- Ru3SiGe4 [P3m1, trigonal], (0001) in-plane biaxial strain of -1.5%: r2SCAN meta-GGA strain normal to the (0001) plane 1.388 %
- Au3CuSn4 [P2/m], -2% uniaxial strain along [001]: PET-MAD-S 1.6 (machine-learned potential) volume 21.8 Å³/atom